Crystal & Symmetry & Functional & Result \\
\hline
In(IO$_3$)$_3$ & P6$_3$ & r²SCAN & CBM effective mass 1.40 m₀ \\
BiBr2F & Immm & r²SCAN+rVV10 & density of states effective mass of holes 6.5 m₀; effective density of states in the valence band at 300 K 4.2e+20 cm⁻³; E(VB) − E(VB−1) 0.53 eV \\
Rb$_2$YUTe$_4$ & P2/m & r²SCAN+rVV10 & maximum local spin magnetic moment μ$_{spin}$ within a sphere 2.82 μB \\
Mo$_2$C & P$\bar{3}$m1 & r²SCAN & DOS(E$_F$) 0.45 per eV per atom \\
Ca2Mg6Zn & C2/m & r²SCAN & DOS(E$_F$) 0.48 per eV per atom \\
Ba$_2$IrPt$_3$Ge$_4$ & P$\bar{4}$m2 & r²SCAN & Ge 4s electron count per atom (filled states) 1.6; occupied Ge 4s band center relative to the Fermi level -8.78 eV; Ge 4p electron count per atom (filled states) 2.9; occupied Ge 4p band center relative to the Fermi level -3.57 eV \\
ScPt$_4$In$_3$ & I4/mmm & r²SCAN & shortest Pt–In bond length 2.83 Å; shortest Sc–Pt bond length 2.83 Å \\
LaRuB$_4$ & Pbam & r²SCAN & EFG tensor eigenvalue V$_{zz}$ for La 5.13 ×10²¹ V/m²; EFG asymmetry parameter η at the La site 0.26; magnitude of C$_Q$(La) 25.6 MHz; highest La NQR frequency 5.44 MHz; EFG tensor eigenvalue V$_{zz}$ for Ru 6.07 ×10²¹ V/m²; EFG asymmetry parameter η at the Ru site 0.19 \\